Computed values

Within r²SCAN+rVV10, the etch step (*O)SiF3 + F2(g) → *OF + SiF4(g) (F2 breaking the last Si-O back bond; once the site has reacted with 2 HF) on α-cristobalite SiO2(101) with 4.9 F per nm² (1.63 nm² cell) is found to have an O-F distance of the newly formed bond in the product of 1.44 Å.